Simulation summary

Calculations on the (11-20) face of HfWC [P3m1, #156] (film thickness 7.8 Å) with PBE yield a work function of 3.49 eV.
With MACE-MPA-0 (machine-learned potential), we obtain for TiGaSb [Fdd2, #43] a volume of 18.1 Å³ per atom.